Compound & Symmetry & Case & measured & Theory & Remark & Result \\
\hline
hexagonal Y(OH)$_3$ & P6$_3$/m & - & formation enthalpy = -1435 kJ/mol, or -2.125 eV/atom (298 K) & DFT (r2SCAN) & - & formation energy -2.10 eV/atom \\
Rb$_3$TbI$_6$ & C2 & - & - & hybrid DFT (HSE06) & 4f levels left out & calculated least direct gap 4.67 eV \\
Sr$_3$SnTeS$_7$ & P6$_3$ & - & - & r²SCANh & - & calculated band gap 3.49 eV \\
K3CuC4 & Pbam & - & - & DFT (r2SCAN) & - & density 1.99 g/cm³; energy above competing phases 245 meV/atom; cohesive energy 4.40 eV/atom \\
Hf$_4$CoNi & I422 & non-spin-polarized & - & DFT (r2SCAN) & - & shear modulus 20 GPa; Young's modulus 58 GPa \\
K$_2$NiSiSe$_4$ & P1 & - & - & r²SCAN+rVV10 & - & formation energy -0.80 eV/atom \\
CsRbSe & P4/mmm & - & - & hybrid DFT (HSE06) & - & calculated least direct gap 2.72 eV \\
TiVCo4Ge2 & P4/mmm & - & - & DFT (r2SCAN) & - & net magnetic moment 0.62 μB/atom \\
In$_2$SnTe$_4$ & I-4 & - & - & r²SCAN+rVV10 & - & formation energy -0.29 eV/atom \\
BaGeWN$_4$ & I-4 & - & - & hybrid DFT (HSE06) & - & formation energy -0.49 eV/atom \\
Ca$_2$ZrBe$_4$Si$_2$ & P-3m1 & non-spin-polarized & - & DFT (r2SCAN) & - & formation energy -0.24 eV/atom \\
AgTe2Tm & I-42d, No. 122 & - & AgTe2Tm (trigonal, CuScS2 type, P3m1): density = 7.93 g/cm³ (X-ray) & r²SCAN+rVV10 & - & density 6.18 g/cm³; energy above competing phases 228 meV/atom \\